{"compound": "scandium ruthenium bismuth oxide Sc2RuBiO6", "space_group": "#146", "system": "+1.5% biaxial strain in the (0001) plane, other dimensions held", "method": "DFT-PBE", "average nearest-neighbor distance [angstrom]": 2.098, "shortest Sc–X distance (X in the first shell) [angstrom]": 2.078, "maximum first-shell bond length around scandium [angstrom]": 2.288}
{"compound": "CuPt intermetallic", "space_group": "#123", "system": "+2.25% shear strain between [100] and [001]", "method": "DFT-r2SCAN", "average nearest-neighbor distance [angstrom]": 2.559, "shortest Pt–X distance (X in the first shell) [angstrom]": 2.612, "maximum first-shell bond length around platinum [angstrom]": 2.849}
{"compound": "magnesium iodide MgI2", "system": "2D form", "method": "DFT-PBE", "average nearest-neighbor distance [angstrom]": 2.948, "height difference Δz between the highest and lowest atoms [angstrom]": 3.349, "lattice parameter a [angstrom]": 4.203, "mean bond length between the Mg site and its 6 nearest neighbours [angstrom]": 2.948}
{"compound": "lithium chromium indium fluoride LiCr2InF8", "space_group": "#97", "system": "+2.4% biaxial strain in the (001) plane, other dimensions held", "method": "DFT-PBE", "average nearest-neighbor distance [angstrom]": 2.048, "shortest In–X distance (X in the first shell) [angstrom]": 2.258, "maximum first-shell bond length around indium [angstrom]": 2.258}
{"compound": "wurtzite HgTe", "space_group": "P63mc", "system": "on the lattice of CdTe", "method": "DFT-PBEsol", "average nearest-neighbor distance [angstrom]": 2.812, "mean bond length between the Hg site and its 4 nearest neighbours [angstrom]": 2.813}
{"compound": "lanthanum yttrium aluminum oxide La2YAlO6", "space_group": "#148", "system": "on the lattice of La2ScAlO6", "method": "DFT-PBE", "average nearest-neighbor distance [angstrom]": 2.010, "mean bond length between the Y site and its 6 nearest neighbours [angstrom]": 2.170}
{"compound": "silver iron gallium selenide AgFeGa4Se8", "space_group": "#5", "system": "+2.25% shear strain between [010] and [100]", "method": "DFT-PBE", "average nearest-neighbor distance [angstrom]": 2.436, "shortest Ag–X distance (X in the first shell) [angstrom]": 2.633, "maximum first-shell bond length around silver [angstrom]": 2.642}
{"compound": "TaWS4", "system": "sheet, on the lattice of TaWSe4", "method": "DFT-PBE", "average nearest-neighbor distance [angstrom]": 2.465, "height difference Δz between the highest and lowest atoms [angstrom]": 3.052, "mean bond length between the S site and its 3 nearest neighbours [angstrom]": 2.481}
{"compound": "CuInPCl", "space_group": "#24", "system": "+2% biaxial strain in the (001) plane, other dimensions held", "method": "DFT-PBEsol", "average nearest-neighbor distance [angstrom]": 2.372, "shortest P–X distance (X in the first shell) [angstrom]": 2.214, "maximum first-shell bond length around phosphorus [angstrom]": 2.495}
{"compound": "barium strontium titanium oxide BaSrTi2O6", "space_group": "#225", "system": "+4.5% biaxial strain in the (001) plane, other dimensions held", "method": "DFT-PBE", "average nearest-neighbor distance [angstrom]": 2.208, "shortest O–X distance (X in the first shell) [angstrom]": 1.994, "maximum first-shell bond length around oxygen [angstrom]": 2.084}
{"compound": "barium titanium oxide BaTi2O5", "space_group": "#5", "system": "-3.6% biaxial strain in the (100) plane, other dimensions held", "method": "DFT-PBEsol", "average nearest-neighbor distance [angstrom]": 1.937, "shortest Ti–X distance (X in the first shell) [angstrom]": 1.721, "maximum first-shell bond length around titanium [angstrom]": 2.127}
{"compound": "Fe2PtMn9 intermetallic", "space_group": "#123", "system": "on the lattice of Fe2PtNi9", "method": "DFT (LDA)", "remark": "doubtful", "average nearest-neighbor distance [angstrom]": 2.422, "mean bond length between the Mn site and its 12 nearest neighbours [angstrom]": 2.468}
{"compound": "MgGe2TiTe5", "space_group": "P3m1", "system": "+1.5% shear strain between [1-100] and [0001]", "method": "rev-vdW-DF2", "average nearest-neighbor distance [angstrom]": 2.808, "shortest Ge–X distance (X in the first shell) [angstrom]": 2.825, "maximum first-shell bond length around germanium [angstrom]": 3.193}
{"compound": "Gd2O2Se", "space_group": "#164", "system": "+1.5% uniaxial strain along [0001], other dimensions held", "method": "DFT-PBEsol", "average nearest-neighbor distance [angstrom]": 2.439, "shortest O–X distance (X in the first shell) [angstrom]": 2.300, "maximum first-shell bond length around oxygen [angstrom]": 2.314}
{"compound": "GeSb2S4", "system": "2D form, on the lattice of GeSb2Se4", "method": "rev-vdW-DF2", "average nearest-neighbor distance [angstrom]": 2.691, "height difference Δz between the highest and lowest atoms [angstrom]": 9.648, "average S-site bond length (first coordination sphere) [angstrom]": 2.760}
{"compound": "ordered Zr0.75Ti0.25O2", "space_group": "#121", "system": "on the lattice of HfZr3O8", "method": "DFT-PBE", "average nearest-neighbor distance [angstrom]": 1.996, "mean bond length between the Ti site and its 4 nearest neighbours [angstrom]": 1.869}
{"compound": "siderite (FeCO3)", "space_group": "R-3c", "system": "on the lattice of MnCO3", "method": "DFT-r2SCAN", "average nearest-neighbor distance [angstrom]": 1.474, "mean bond length between the Fe site and its 6 nearest neighbours [angstrom]": 2.182}
{"compound": "zinc chromium fluoride ZnCrF6", "space_group": "#148", "system": "on the lattice of ZnPtF6", "method": "DFT-PBEsol", "average nearest-neighbor distance [angstrom]": 1.859, "mean bond length between the Cr site and its 6 nearest neighbours [angstrom]": 1.835}
{"compound": "niobium tungsten selenide NbWSe4", "system": "2D form, +0.5% biaxial strain in its plane", "method": "DFT-PBE", "average nearest-neighbor distance [angstrom]": 2.565, "height difference Δz between the highest and lowest atoms [angstrom]": 3.399, "shortest W–X distance (X in the first shell) [angstrom]": 2.550, "maximum first-shell bond length around tungsten [angstrom]": 2.575}
{"compound": "CdHgSeTe", "space_group": "#156", "system": "-1.5% uniaxial strain along [0001], other dimensions held", "method": "DFT-PBEsol", "average nearest-neighbor distance [angstrom]": 2.686, "shortest Hg–X distance (X in the first shell) [angstrom]": 2.650, "maximum first-shell bond length around mercury [angstrom]": 2.769}
{"compound": "2H-SiC", "space_group": "P63mc", "system": "+2% biaxial strain in the (0001) plane, other dimensions held", "method": "DFT-PBEsol", "average nearest-neighbor distance [angstrom]": 1.908, "shortest Si–X distance (X in the first shell) [angstrom]": 1.908, "maximum first-shell bond length around silicon [angstrom]": 1.915}
{"compound": "ordered Al0.5Ga0.5As", "space_group": "#115", "system": "on the lattice of AlGaP2", "method": "DFT-PBEsol", "average nearest-neighbor distance [angstrom]": 2.360, "mean bond length between the As site and its 4 nearest neighbours [angstrom]": 2.361}
{"compound": "Mn2Co3Ni3 intermetallic", "space_group": "#25", "system": "+6.75% shear strain between [100] and [001]", "method": "DFT-PBEsol", "average nearest-neighbor distance [angstrom]": 2.381, "shortest Ni–X distance (X in the first shell) [angstrom]": 2.390, "maximum first-shell bond length around nickel [angstrom]": 2.534}
{"compound": "barium niobium oxide Ba4Nb2O9", "space_group": "#176", "system": "+2.4% biaxial strain in the (0001) plane, other dimensions held", "method": "DFT-PBEsol", "average nearest-neighbor distance [angstrom]": 2.166, "shortest O–X distance (X in the first shell) [angstrom]": 1.897, "maximum first-shell bond length around oxygen [angstrom]": 2.173}
{"compound": "ordered NiGe0.5Si0.5", "space_group": "#31", "system": "+2% biaxial strain in the (010) plane, other dimensions held", "method": "DFT-PBEsol", "average nearest-neighbor distance [angstrom]": 2.315, "shortest Ni–X distance (X in the first shell) [angstrom]": 2.276, "maximum first-shell bond length around nickel [angstrom]": 2.834}
{"compound": "Y3Sc2GaN6", "space_group": "P3m1", "system": "on the lattice of Y3Sc2InN6", "method": "DFT-PBE", "average nearest-neighbor distance [angstrom]": 2.354, "mean bond length between the Ga site and its 6 nearest neighbours [angstrom]": 2.289}
{"compound": "molybdenum boride MoB2", "space_group": "#194", "system": "+4.5% biaxial strain in the (11-20) plane, other dimensions held", "method": "DFT-PBEsol", "average nearest-neighbor distance [angstrom]": 1.994, "shortest Mo–X distance (X in the first shell) [angstrom]": 2.332, "maximum first-shell bond length around molybdenum [angstrom]": 2.418}
{"compound": "cadmium tin sulfide CdSn4S5", "space_group": "#139", "system": "+1.5% biaxial strain in the (001) plane, other dimensions held", "method": "DFT-PBEsol", "average nearest-neighbor distance [angstrom]": 2.673, "shortest Cd–X distance (X in the first shell) [angstrom]": 2.598, "maximum first-shell bond length around cadmium [angstrom]": 2.897}
{"compound": "ReSTe", "system": "2D form", "method": "DFT-PBE", "average nearest-neighbor distance [angstrom]": 2.516, "height difference Δz between the highest and lowest atoms [angstrom]": 3.523, "lattice parameter a [angstrom]": 3.262, "mean bond length between the Re site and its 6 nearest neighbours [angstrom]": 2.589}
{"compound": "ferroelectric LiTaO3", "space_group": "#161", "system": "+2.4% biaxial strain in the (11-20) plane, other dimensions held", "method": "DFT-PBEsol", "average nearest-neighbor distance [angstrom]": 1.945, "maximum first-shell bond length around oxygen [angstrom]": 2.303}
{"compound": "lead tin oxide PbSnO2", "system": "2D form, +1.5% uniaxial strain along a shortest lattice vector", "method": "DFT-PBEsol", "average nearest-neighbor distance [angstrom]": 2.249, "height difference Δz between the highest and lowest atoms [angstrom]": 2.383, "shortest O–X distance (X in the first shell) [angstrom]": 2.230, "maximum first-shell bond length around oxygen [angstrom]": 2.301, "transverse in-plane strain ε_trans [%]": -1.544}
{"compound": "Nb2MoReSeS7", "system": "2D form", "method": "DFT-PBEsol", "average nearest-neighbor distance [angstrom]": 2.411, "height difference Δz between the highest and lowest atoms [angstrom]": 3.328, "lattice parameter a [angstrom]": 3.231, "lattice constant b [angstrom]": 11.13, "mean bond length between the Nb site and its 6 nearest neighbours [angstrom]": 2.446}